Computed values

Formula; Symmetry; Functional; Remark; Average electron effective mass [m_0]
TlCu3SeS; C2/m, #12; HSE; -; 0.35
MgB2GeN4; I-42m; GGA-PBEsol; -; 0.58
H2AsPZrO6; P3m1, #156; LDA; doubtful; 0.85
TiOsIrAl; F-43m; MGGAC; -; 0.44
KRb3Ag2Sb2; Pm; r²SCAN+D4; -; 0.42
MgAgVO4; I-4, #82; GGA-PBEsol; -; 1.28
Ag2ZnSiS4; I-4, #82; r²SCAN+D3(BJ)-ATM; -; 0.22
SrPdH2; R-3m, #166; BEEF-vdW; -; 0.28
NaKSe; P4/nmm, #129; GGA-PBEsol; -; 0.24
Mg3ZnSe4; R-3m, #166; TASK; -; 0.34
InGa4P2As3; R3m; PBEsol+D3(BJ); -; 0.04
MgAg2SnSe3Te; Cm, #8; r²SCAN+SOC; -; 0.09
KNa5H4F2; Cm; HSE; -; 0.56
Sr4AsP11; P1; optB88-vdW; -; 0.65
Ba2YTaO6 (barium yttrium tantalate); C2/m, #12; LDA; -; 0.64
Cs2PbBrI3; Immm, #71; LDA; -; 0.21
SrCaMgBiSb; Cmc21; r²SCAN; -; 0.30
ScCuTe2; P-42_1m, #113; GAM; -; 1.73
Zn3SnTe4; I-42m, #121; MGGAC; -; 0.23
KRhS2; P-3m1, #164; r²SCAN+D3(BJ)-ATM; -; 0.46
Ba3CaH4N4; I4mm, #107; GGA-PBEsol; -; 0.32
BeCdSSe; R3m; mBJ; -; 0.25
Ag3VS3Se; R3m, #160; r²SCAN+SOC; doubtful; 4.00
Rb2CaPbO4; P2/m, #10; HLE17; -; 0.49
NbRuBi; F-43m, #216; HSE; -; 0.32
InAsO3; R3m, #160; GGA-PBEsol; -; 0.45
K2Ca2IBr5; P1, #1; r²SCAN+rVV10; -; 0.37
C4BiSbO6; Cm, #8; r²SCAN+D4; -; 1.44
Cs6B2SO5; Pm, #6; r²SCAN+D3(BJ); -; 0.76
LiSr2AgAs2; P-6m2, #187; r²SCAN; -; 0.07
BeZnTe2; I-42d, #122; r²SCAN; -; 0.35
NaLi3Cl2I2; C2, #5; r²SCAN; -; 0.41